Computed values

- CaGe3 [I4/mmm], (101) surface, 12.6 Å film: GGA-PBEsol surface energy 0.73 J/m²
- MgSn2 [C2/m], (100) surface, 9.5 Å film: r²SCAN surface energy 0.37 J/m²